{"formula": "aqueous [Ru(C2H5O7P2)(OH)(H2O)3]⁻", "case": "octahedral, doublet, ligand bound by 2 phosphoryl O, protonated at alcohol O and phosphoryl O; ligand, in any protonation state: 1-hydroxyethane-1,1-diphosphonate", "xc": "B3LYP-D4/C-PCM with 12 explicit outer waters", "mean coordination bond length ⟨Ru–O(phosphoryl)⟩ [angstrom]": 2.057, "average Ru–OH bond length [angstrom]": 1.959, "average Ru–OH₂ bond length [angstrom]": 2.103, "no. of H-bonds donated to outer H₂O": 5, "number of solute–outer water hydrogen bonds with the solute as acceptor": 9}
{"formula": "Hf5Pd9P7", "sg": "Amm2", "case": "r2SCAN structure, axes a < c < b", "xc": "PBEsol + Boltzmann transport with a constant relaxation time", "remark": "the same calculation in r2SCAN missed its lab check on Hall coefficients for a constant mean free path; so anisotropic that a polycrystal's value can lie far from the mean", "low-field ordinary Hall constant at 295 K for a field applied along the a direction (positive if hole-like) [×10⁻¹⁰ m³/C]": -23.6, "ordinary Hall coefficient for B ∥ b and ω_cτ ≪ 1 at 295 K (R_H < 0 for electrons) [×10⁻¹⁰ m³/C]": 1.36, "low-field ordinary R_H (295 K, H ∥ c) [×10⁻¹⁰ m³/C]": 23.0, "direction-averaged ordinary low-field Hall coefficient R_H at 295 K (negative for electrons) [×10⁻¹⁰ m³/C]": 0.264}
{"formula": "amorphous Ga2O3", "case": "O atom (bonded to 3 Ga; 3.53 Å from the defect) at an O vacancy (charge 0; the missing O was bonded to 3 Ga; nearest metals Ga at 1.6 Å, Ga at 1.6 Å, Ga at 3.0 Å, Ga at 3.1 Å and Ga at 3.8 Å)", "xc": "LAK on r2SCAN geometries", "remark": "such values missed their lab check; a learned potential made the glass", "C_Q (e²qQ/h) of ¹⁷O [MHz]": 5.82}
{"formula": "polar o-ZrO2 co-doped on the cation sublattice with La (3.12%) and Ta (3.12%)", "case": "σ = 0, single SQS configuration, Zr30LaTaO64", "xc": "r2SCAN+rVV10", "average volume per cation [Å³]": 34.20, "mean polar displacement of the anions from their fluorite sites [angstrom]": 0.285}
{"formula": "Pt (platinum)", "sg": "No. 225", "case": "1/2⟨110⟩ 60-degree dislocation, b = 1/2⟨110⟩, line direction ⟨110⟩, slip plane (111), periodic dislocation dipole, core separation 22 Å", "xc": "DFT-PBEsol", "remark": "not checked against measurements; includes a splitting whose width the cell sets", "core energy for a core radius of one Burgers vector [eV/Å]": 0.155}
{"formula": "amorphous InGaZnO4", "case": "H atom (of a hydroxyl; nearest O at 0.986 and 1.85 Å; its O has Zn at 2.04 Å (which has 5 O), Ga at 2.17 Å (6 O), In at 2.32 Å (6 O)) at interstitial H (charge +1; as a hydroxyl; nearest metals Zn at 2.2 Å, In at 2.6 Å, Ga at 2.7 Å, In at 2.8 Å and Ga at 2.9 Å)", "xc": "HSE06 on r2SCAN geometries", "remark": "such values missed their lab check, which had only other elements; a learned potential made the glass", "C_Q(²H) [MHz]": 0.231, "η (EFG)": 0.08}
{"formula": "indium gallium oxide (amorphous, 3 In per 1 Ga)", "case": "O atom (neighbours In at 2.15 Å (which has 5 O), In at 2.16 Å (5 O), In at 2.30 Å (6 O), In at 2.33 Å (6 O); 1.95 Å from the defect) at an O vacancy (charge +2; the missing O was bonded to 4 In; nearest metals In at 2.0 Å, In at 2.2 Å, In at 2.3 Å, In at 3.0 Å and Ga at 3.2 Å), broadening of 1 eV, energy axis shifted so the ZnO peak matches experiment", "xc": "r2SCAN with a full core hole", "remark": "not checked against measurements; a learned potential made the glass", "oxygen K-edge photoabsorption cross section at peak 1 of 4 [Mb]": 1.15, "O K-edge XANES peak height (absolute cross section, 2nd of 4 peaks) [Mb]": 0.79, "O K-edge XANES peak cross-section (peak 3 of 4) [Mb]": 0.37, "σ_abs at the 4th of 4 O K-edge maxima [Mb]": 0.42}
{"formula": "a shorted capacitor of polar (Pca21) Hf0.5Zr0.5O2 (001) between W(110) electrodes", "case": "8 cation planes thick, ordered alloy, bcc W strained to fit the film, abrupt single-domain model, polarization counted from cubic fluorite, with W in place of all the outermost cations and 1 O added for each outermost cation at its top interface, at the bottom electrode", "xc": "PBEsol with a finer k-mesh on r2SCAN+rVV10 geometries", "remark": "the same calculation in r2SCAN+rVV10 missed its lab check; includes any change in the interface's bonding", "ΔΦ_B for electrons (P away from electrode − P toward electrode) [eV]": -0.40}